compound, space group, case, method, remark, result
"SiMe2Cl2 adsorbed on bare Ge(100), with buckled dimers (p(2×2))", -, "coverage 0.78 per nm², intact", r²SCAN+rVV10, "at best metastable, as a reacted form is lower in r2SCAN+rVV10", deformation energy of the surface 0.03 eV; deformation energy of the adsorbate 0.03 eV; interaction energy of the deformed adsorbate and surface -0.61 eV; nonlocal dispersion term of the adsorption energy -0.31 eV
Ag in place of one Cu atom 3.5 Å below the Al-terminated θ-CuAl2(001) surface, -, -, rev-vdW-DF2, -, height of Ag above the clean surface's top atoms -3.36 Å; displacement of Ag from the lattice site 0.11 Å; distance from Ag to the nearest Cu 2.54 Å; distance from Ag to the nearest Al 2.63 Å; Bader charge of Ag -1.99 e; largest displacement of a host atom 0.23 Å
transition state of the gas-phase ligand exchange Pt(MeCp)(CH3)3 + SiH3N(CH3)2 → Pt(N(CH3)2)(MeCp)(CH3)2 + SiH3CH3, -, on the singlet surface, ωB97X-D3(BJ), -, magnitude of the imaginary frequency 123 cm-1; Pt-Si distance (additional bond between the two reactants) 2.74 Å; Pt-Si Mayer bond order (additional bond between the two reactants) 0.19; total Hirshfeld charge on the first reactant's atoms 0.17 e
one He atom on free-standing pristine monolayer 1T-HfS2, -, in its physisorption well, r²SCAN+rVV10, -, distance from the sheet's mid-plane 4.49 Å; Bader charge of He 0.00 e; shortest distance from the guest He to the sheet's S 3.68 Å; largest displacement of an atom of the sheet 0.00 Å; net spin moment 0.00 μB
monoclinic HfO2, P21/c, "La on Hf's site next to interstitial H, net spin 0 μB at charge 0 and 1 μB at charge -1", HISS, one charge is never the lowest (negative U); from an extrapolated curve; such values missed their lab check, "relaxation energy (charge -1, from the geometry of charge 0) 0.90 eV; Huang Rhys factor (charge -1, from the geometry of charge 0) 24"
splitting of SiH₃N(CH₃)₂* into N(CH₃)₂* and SiH₃* on the C54-TiSi₂(111) surface with silicon as the outermost layer, -, -, rev-vdW-DF2, not checked against measurements, reaction energy (each species adsorbed separately) -0.03 eV
B1-phase AlN with La occupying 8.33% of cation sites, -, "fully relaxed, single Al₄₄La₄N₄₈ SQS", r²SCAN+rVV10, this method missed its lab check, energy relative to the wurtzite phase 436.3 meV per formula unit
amorphous InGaZnO4 (cooled at 270 K/ps), -, "Ga atom (bonded to 6 O; 3.51 Å from the defect) at an O vacancy holding one H (charge +1; as H on metal; the missing O was bonded to 2 In and 2 Zn; nearest metals Zn at 1.8 Å, Zn at 1.8 Å, In at 2.6 Å, In at 2.7 Å and Ga at 2.8 Å)", r2SCAN meta-GGA, "such values missed their lab check; a learned potential made the glass; the sign means little, as η is near 1", quadrupole coupling C_Q of ⁷¹Ga 8.7 MHz; field-gradient asymmetry η 0.91
tetragonal In₅Bi₃, "I4/mcm, tetragonal", at the r2SCAN equilibrium geometry, r²SCAN + Boltzmann transport with a constant mean free path, "this method missed its lab check; without dispersion, so weakly bound layers or chains may lie too far apart; may not be converged; the bands' parts of the mean Hall coefficient nearly cancel, so unequal scattering could change even its sign", apparent carrier density from the size of the mean Hall coefficient at 295 K 2.77 ×10²² cm⁻³; Hall mobility at 295 K per nm of mean free path 1.19 cm²/(V s)
a-SiO₂ terminated by OH at an areal density of 4.1 nm⁻², -, "band of the bend of OH bonded to Hf and Si (one mode per cell) at the reacting site after the step O-H* + HfCl4 → O-HfCl3* + HCl, in-plane cell area of 1.5 nm²", DFT (PBEsol), "such values missed their lab check in r2SCAN+rVV10; one small patch, and a learned potential made the glass; the product may have lower forms", harmonic wavenumber 1156 cm-1
tetragonal Zr₃Te, "I-4, tetragonal", at the r2SCAN equilibrium geometry, HSE06 hybrid DFT, -, mean Fermi velocity 2.13 ×10⁵ m/s
gaseous Ca(OH), -, name: hydroxocalcium, ωB97X-D3(BJ), -, Ca-O distance 1.983 Å
Si(001)-2×1:H (otherwise fully H-covered) at −1.5% in-plane strain, -, "reaction Cl* + H* → HCl(g) (recombinative desorption) at the two atoms of one dimer (Si-Cl and Si-H), A = 2.29 nm² per surface cell", HSE06-D3(BJ)//r²SCAN+rVV10, r2SCAN+rVV10 missed its lab check on barriers; the saddle may be that of another motion, "activation barrier 2.72 eV; reverse barrier (from the adsorbed products) 0.01 eV; overall barrier (largest rise from any state to a later one, desorption included) 3.03 eV"
gaseous TiF2Cl2, -, name: dichlorodifluorotitanium, binary-encounter-Bethe (BEB) theory on Hartree-Fock orbitals with an ωB97M-V threshold, not checked against measurements; Hartree-Fock's electronic state may differ from DFT's, total electron-impact ionization cross section at 15 eV 0.480 Å²; total electron-impact ionization cross section at 20 eV 2.44 Å²; total electron-impact ionization cross section at 30 eV 5.77 Å²; total electron-impact ionization cross section at 50 eV 8.86 Å²; total electron-impact ionization cross section at 70 eV 9.82 Å²; total electron-impact ionization cross section at 100 eV 9.95 Å²
B1-phase Al₀.₇₅Sc₀.₂₅N with Y occupying 4.17% of cation sites, -, "fully relaxed, single Al₃₄Sc₁₂Y₂N₄₈ SQS", HSE06 on r²SCAN+rVV10 geometries, not checked against measurements, highest filled level relative to the wurtzite phase's (aligned at the anions) 1.18 eV; lowest empty level relative to the wurtzite phase's (aligned at the anions) -0.90 eV
Si dangling bond (backed by two Ge and one O) with added O near the interface of HfO2/SiO2 on Si0.75Ge0.25(001) strained to Si, -, "in Si₀.₇₅Ge₀.₂₅, 0.4 Å from interface 4 (lower (001) face of Si₀.₇₅Ge₀.₂₅, against SiO₂)", HISS, "one site in one model; the site was built around H, so may be tight; a lower structure may be missing; not checked against measurements", binding energy (positive if bound) relative to a free O atom (charge +1 before and after) 5.32 eV; binding energy (positive if bound) relative to a free O atom (charge 0 before and after) 5.46 eV